At the rev-vdW-DF2 level, the reaction Al(Me-amd)* → Al* + Me-amd* on Al/Rh-terminated RhAl(110) (Me-amd: N,N'-dimethylacetamidinate) (remark: DFT didn't follow the whole path) shows a length of the breaking Al-N bond in the transition state of 2.91 Å, a ν‡ (magnitude of the imaginary frequency, fixed slab) of 56 cm^-1, a net Bader charge of the adsorbate at the transition state of 0.07 e and a ZPVE correction to the forward barrier height of 0.00 eV. According to PBEsol ΔSCF on r2SCAN+rVV10 geometries, a Si atom (in a molecule with no bond to the surface; bonded to N and 3 C) of intact adsorbed SiMe3(NMe2) on a-SiO2 functionalized with OH at 4.1 groups/nm² (adsorbed at an areal density of 0.69/nm²) (remark: not checked against measurements; one small patch, and a learned potential made the glass; the surface is metastable, as it has a lower form) has a Si 2p3/2 core-level shift relative to Si bonded to N and 3 C in gas-phase SiMe3(NMe2) of 0.09 eV. According to DLPNO-CCSD(T)/CBS//B3LYP-D4 plus ωB97M-V/SMD solvation, the aqueous Si(OH)3-Cl + OH⁻ reaction (Si-Cl bond broken) (3 additional explicit water molecules, 1 M etchant, direct pathway without adduct formation) (remark: this method missed its lab check) has an activation free energy at 25 °C (largest rise from the reactants or any earlier minimum) of 40.9 kJ mol⁻¹ and a log10 k (Eyring, per bond, k in s⁻¹, 25 °C, 1 M etchant) of 5.6. At the r2SCAN+rVV10 level, vacancy-compensated Er-doped Pca2₁ Hf0.5Zr0.5O2, Er on 12.5% of cation sites and vacancies on 3.12% of O sites (stress-free, one Hf14Zr14Er4O62 SQS, monodomain, 1 = long axis, 3 = polarization direction with fluorite as the nonpolar reference) (remark: not checked against measurements) shows a second-order elastic constant C11 of 341 GPa, a second-order elastic constant C22 of 384 GPa, a second-order elastic constant C33 of 388 GPa, a second-order elastic constant C23 of 134 GPa, a second-order elastic constant C13 of 118 GPa and a second-order elastic constant C12 of 148 GPa. According to RPBE//r2SCAN+rVV10, the reaction Si3H8(g) + H* → SiH3* + Si2H6(g) (exchange with a surface group; the molecule's Si atom gives one of its own H atoms to the leaving group, and takes the surface's) at a surface Si atom that is rebonded to a step on H-covered Si(001)-2×1 with rebonded SB steps (4.73 nm² cell) (remark: not checked against measurements; a lower path may exist) has an activation barrier from the adsorbed state of 1.67 eV, a ΔE_TS with reactants at infinite separation as reference of 2.00 eV, a reverse activation energy from the adsorbed products of 1.86 eV and a ΔE‡_overall, largest rise from any state to a subsequent one, desorption step included of 2.00 eV. At the r2SCAN + T-matrix and Boltzmann transport level, Ge at the B position in cubic BAs (space group F-43m) (defects of charge +1 at 1 × 10²⁰ cm⁻³, no scattering by free electrons or holes) (remark: this method missed its lab check on dopants that give free carriers) shows a LTC at 300 K with the defect modelled solely by its mass difference ΔM of 232 W/(m·K) and a LTC at 300 K with the defect modelled solely by changes in interatomic force constants of 295 W/(m·K). At the HSE06 on r2SCAN geometries level, a Ga atom (bonded to 5 O at 1.90 to 2.14 Å) in a-InGaZnO (In:Ga:Zn = 3:1:2) (defect-free, melt-quenched sample 5) (remark: such values missed their lab check; a learned potential made the glass) shows a gallium-71 quadrupolar coupling C_Q of 33.6 MHz. According to CCSD(T)//ωB97X-D3(BJ), the MnOF + O⁻ channel of DEA to gaseous MnO2F (remark: not checked against measurements; some of this molecule's thresholds have a large triples correction; a ground state's spin is unsure; spin-contaminated) has a reaction threshold energy from thermochemistry at 0 K of 2.78 eV. At the harmonic transition-state theory on rev-vdW-DF2 level, the reaction Ta(NH3)Cl2* → Ta(NH3)Cl* + Cl* on N-terminated ε-TaN(10-11) (remark: this method missed its lab check on barriers) shows a base-10 logarithm of the forward reaction rate constant in s⁻¹ at 200 °C of 11.4, a base-10 logarithm of the forward reaction rate constant in s⁻¹ at 300 °C of 11.7, a base-10 logarithm of the forward reaction rate constant in s⁻¹ at 400 °C of 12.0 and a log10 of the reverse rate constant in s⁻¹ at 300 °C, per site at unit coverages of 7.9. According to HSE, La at the Mo position in 2H-MoSe2 has a distance between La and its nearest neighbor Se in the 0 charge state of 2.80 Å, an off-center distance of the La dopant, charge state 0 of 0.02 Å, a distance between La and its nearest neighbor Se in the -1 charge state of 2.81 Å, an off-center distance of the La dopant, charge state -1 of 0.01 Å, a distance between La and its nearest neighbor Se in the -2 charge state of 2.79 Å and an off-center distance of the La dopant, charge state -2 of 0.01 Å. At the DFT-LDA level, tetragonal (P42/nmc) HfO2 with Sr on 3.12% of the cation sites and compensating vacancies on 1.56% of the O sites (clamped to the polar phase's (001) plane at -3% biaxial strain, in its own lowest orientation, one quasi-random Hf31SrO63 cell) (remark: not checked against measurements; the tetragonal cell is distorted, and is tetragonal only on average) shows a shortest lattice parameter of the pseudocubic cell of 4.833 Å, a pseudocubic lattice parameter b_pc, with a_pc ≤ b_pc ≤ c_pc of 5.037 Å and a longest pseudocubic lattice parameter of 5.190 Å. At the DFT-LDA level, polar orthorhombic (Pca21) ZrO2 with In on 3.12% of the cation sites and Ta on 3.12% of the cation sites (zero stress, one Zr30InTaO64 SQS supercell, coherent switching, oxygen moving across the cation planes, Pbcm pathway) (remark: the same calculation in r2SCAN+rVV10 missed its lab check; real films switch at far lower fields) shows an E_c,int from the path's maximum slope, forward direction of 14.3 MV/cm and an intrinsic E_c from the steepest slope of the path (backward) of 14.3 MV/cm. According to r2SCAN on r2SCAN+rVV10 geometries, the reaction Mg-O + HF → Mg-F + H-O of one molecule with one Mg-O bond in MgSiO3 (amorphous) (at one 2.02 Å bond picked for a low product, with the attacked Mg bonded to 5 O, and the leaving O to 1 Si and 2 Mg at angles of 91° and 137° to the bond) (remark: the same calculation in r2SCAN+rVV10 missed its lab check on reaction energies; a learned potential made the glass; other bonds change too; the search is unsure in glasses with a metal; counted from a lower form of the glass) has a Δ_rE relative to the infinitely separated molecule and glass, negative if exoergic of -1.60 eV. At the r²SCAN level, a Zn atom (bonded to 5 O; 2.81 Å from the defect) at interstitial H (charge +1; as a hydroxyl; nearest metals In at 2.4 Å, In at 2.8 Å, Zn at 2.8 Å, In at 2.8 Å and In at 2.9 Å) in a-InGaZnO (In:Ga:Zn = 3:1:1) (remark: not checked against measurements; a learned potential made the glass; without the cell's charged background, about 0.2 eV higher per unit of positive charge; with the core hole its sign may differ) shows a Zn 1s binding energy shift in the initial-state approximation, relative to the Zn mean in the pristine film of 0.09 eV and an initial-state ΔBE(Zn 1s) vs. the same atom without the defect of -0.06 eV. According to PBE0-D3(BJ)//ωB97X-D3(BJ), gaseous TeHCl (name: chlorohydridotellurium) (remark: not checked against measurements) has an IE_v of 8.89 eV, an adiabatic ionization energy (AIE) of 8.85 eV, a vertical electron affinity EA_v of 0.72 eV and an anion VDE of 2.73 eV. According to GGA-PBEsol, interstitial S at the 52.2° Σ75 asymmetric GB in bcc Mo with (3 -4 0)/(2 -11 10) planes (MLIP stability rank 1/93 (rank 1 most stable), solute coverage 0.67 atoms/nm²) (remark: not checked against measurements) has a solute segregation energy with respect to the most stable solute site in bulk Mo (negative for attraction) of -2.77 eV. At the DD-PBE0 on r2SCAN+rVV10 geometries level, perovskite SrTiO3 with 4 Sr replaced by Ca in a supercell of 8 formula units (one quasi-random cell, (001) film clamped to the lattice of SrMoO3, space group Pm) (remark: not checked against measurements; for one orientation of the dopants) shows a calculated bandgap of 4.0 eV. At the r2SCAN+rVV10 level, titanium-doped HfO2, monoclinic P21/c polymorph, 6.25% cation-site doping (epitaxial constraint: polar phase (001), biaxial strain -2%, orientation of lowest energy for this phase, 1 SQS, Hf30Ti2O64) shows an ECN of Ti of 5.9, a d_mean(Ti), bond length of 2.000 Å, an ECN of Hf of 6.7, a d_mean(Hf), bond length of 2.106 Å, an ECN of O of 3.4 and a d_mean(O), bond length of 2.099 Å. According to r2SCAN+rVV10//rev-vdW-DF2, N adatom on the Ir(111) surface with an initial NH areal density of 5.8 nm⁻² (supercell area of 1.03 nm²) (remark: the same calculation in rev-vdW-DF2 missed its lab check on clean surfaces) has a formation energy ΔE_f with respect to gaseous NH3 and H2 of 1.22 eV and a change in adsorbate binding energy from the clean surface (positive = weakened, negative = strengthened) of 0.70 eV. According to r2SCAN+rVV10, a free-standing (111) film of 8 cation layers cut from monoclinic (P21/c) HfO2 (with 4 H2O taken up on each face per 49 Å² cell) (remark: not checked against measurements) has an interlayer relaxation between cation layers 1 and 2 relative to the bulk (numbered from the surface, averaged over both faces) of 0.2 %, an interlayer relaxation between cation layers 2 and 3 relative to the bulk (numbered from the surface, averaged over both faces) of 0.2 %, an interlayer relaxation between cation layers 3 and 4 relative to the bulk (numbered from the surface, averaged over both faces) of 0.1 % and an interlayer relaxation between cation layers 4 and 5 relative to the bulk (numbered from the surface, averaged over both faces) of 0.1 %. According to r2SCAN+rVV10, the reaction MoOF4 → MoOF3* + F* on amorphous-like RuO2 layer on Ru(0001) with 3.8 surface OH per nm² (modelling Ru's native oxide) (surface cell area 1.57 nm²) (remark: a structure isn't fully relaxed; one patch of a glass that a learned potential made) has a d_TS(Mo–F) of the bond cleaved in the reaction of 2.84 Å and a lower bound for the imaginary normal-mode frequency of the first-order saddle point of 60 cm^-1. At the rev-vdW-DF2 level, an adsorbed layer of SiCl on Si-terminated NbSi2(10-12) (supercell area of 1.53 nm²) shows a work function Φ at 7.8 nm⁻² of 5.52 eV, a q_Bader per adsorbate (average, 7.8 nm⁻²) of -0.13 e, a work function Φ at 8.5 nm⁻² of 5.47 eV and a q_Bader per adsorbate (average, 8.5 nm⁻²) of -0.13 e. According to r2SCAN+rVV10, B3-type Al0.67Sc0.33N:Hf with cation-site occupancies of 18.8% Hf and 6.25% compensating vacancies (σ = 0, single SQS configuration, Al20Sc16Hf9N48) (remark: not checked against measurements) has a unit-cell dimension a of 4.657 Å. At the r2SCAN+rVV10 on rescaled rev-vdW-DF2 geometries level, As in place of one Rh atom 0.7 Å below the stepped Rh(211) surface (remark: the same calculation in rev-vdW-DF2 missed its lab check on pure metals; the slab may have a lower magnetic state) shows an E_form(As_Rh) with respect to AsH3(g) − 3/2 H2(g) and solid Rh of -2.34 eV and a segregation energy relative to the equivalent site 4.5 Å below the surface (negative if this site is favored) of -1.71 eV. According to r2SCAN+rVV10//rev-vdW-DF2, CH3CHNCH3/NiSi(111) with mixed Ni/Si termination (remark: the same calculation in rev-vdW-DF2 missed its lab check on binding energies) has a harmonic-oscillator adsorption free energy at 10 Pa, 200 °C of -1.07 eV, a harmonic-oscillator adsorption free energy at 10 Pa, 300 °C of -0.77 eV and a harmonic-oscillator adsorption free energy at 10 Pa, 400 °C of -0.49 eV. According to r²SCAN, LiNbO3 (lithium niobium oxide) (space group R3c) (LiNbO3-type phase, compressed in the [10-10] direction under uniaxial stress conditions) (remark: past the peak, where the crystal may have given way; past the first instability in r2SCAN) has a volumetric strain (expansion positive) under 22.5% compressive strain of -12.7 %. At the GGA-PBEsol level, Si substituting for Co at the coincidence interface of B20 CoSi(001) with TiN(001) (one antisite atom per 0.77 nm², 4:9 coincidence of surface cells, 0° rotation, TiN strained by -2.4% and -2.4%) (remark: not checked against measurements; an idealized interface, with no sites tried inside the TiN; the interface was relaxed in a higher electronic state) shows a segregation energy at the most stable site, relative to a substitutional site in bulk CoSi (negative = favorable segregation) of -2.12 eV. According to PBEsol on r2SCAN+rVV10 geometries, Sc_Zr at the 180° domain wall on (010) in polar orthorhombic ZrO2 (space group Pca2_1) (DW type: tetragonal pattern conserved with no polar-layer offset, charge: -1, defect position in nonpolar parent cell: (0, 0, 0), DW area per defect: 54 Å²) (remark: not checked against measurements; the wall slides freely from some places; uncorrected for its images' field, which can attract the wall) has an energy of attraction between the defect and the domain wall (negative if they repel) of -0.001 eV. At the r2SCAN on r2SCAN+rVV10 geometries level, a surface O atom (bonded to 2 H and Zn; donating an H bond to F, donating an H bond to O; 0.6 Å above the adsorbate-free surface's top heavy atom) beside reacted HF (split into F (on Zn) and H (on O)) on hydroxyl-terminated wurtzite ZnO(0001) with bridging OH at a surface density of 5.6 nm⁻² (adsorbed at an areal density of 0.92/nm²) (remark: the slab has an unscreened polarization field; other products may be lower) shows an initial-state Bader charge of O (no core hole) of -1.35 e and a Bader charge of O with the core hole (hole charge included) of -0.88 e. According to r2SCAN+rVV10, Al-Nb co-doped m-ZrO2 (P21/c), 12.5 cat% Al and 12.5 cat% Nb (σ = 0, single SQS configuration, Zr24Al4Nb4O64) has a direction-averaged clamped-strain static permittivity of 21.1, a lowest principal static κ at fixed strain of 17.4, an ε_2^S (static, ε_1^S ≤ ε_2^S ≤ ε_3^S, principal values) of 21.9 and a largest principal low-frequency dielectric constant, clamped (fixed strain) of 24.0. At the PBEsol + non-self-consistent spin-orbit coupling on rescaled r2SCAN geometries level, a freestanding 1.33-nm-diameter nanowire oriented along the [111] direction of intermetallic IrAl (space group Pm-3m) (54 atoms/cell, cell formula Al27Ir27) (remark: functionals differ widely on its moments; its moments gain little, and may vanish with more k-points) shows a g(E_F), electronic density of states per atom at the Fermi level of 0.555 states/(eV atom). At the RPBE//rev-vdW-DF2 level, decomposition of adsorbed CHCHCHCHCCH to adsorbed CHCHCHCCH and adsorbed CH on Al-terminated θ-CuAl2(001) (remark: the surface itself rearranges) shows a reaction barrier measured from the adsorbed reactant of 1.18 eV.